| Crystal | Symmetry | System | expt. | Functional | Work function Φ [eV] |
|---|---|---|---|---|---|
| Nb5W4Mo(101) slab | P4/mmm | 12.6 Å thick film | - | HISS | 3.87 |
| NiAs-type cobalt(II) sulfide(10-10) slab | P63/mmc | 14.3 Å thick film | CoS (P63/mmc): work function = 4.21 eV (powder, UPS) | r2SCAN | 5.28 |